DFT results

| crystal | functional | remark | harmonic Gibbs free energy of adsorption at 10 Pa and 200 °C [eV] | harmonic Gibbs free energy of adsorption at 10 Pa and 300 °C [eV] | harmonic Gibbs free energy of adsorption at 10 Pa and 400 °C [eV] |
|---|---|---|---|---|---|
| NiCp2 adsorbed on Al-terminated Ni2Al3(10-11) | rev-vdW-DF2 | this method missed its lab check on binding energies | -0.51 | -0.22 | 0.07 |
| C6H6 on (110)-oriented tetragonal MoSi2 with a mixed Mo/Si terminating layer | r2SCAN+rVV10//rev-vdW-DF2 | the same calculation in rev-vdW-DF2 missed its lab check on binding energies | 0.32 | 0.54 | 0.76 |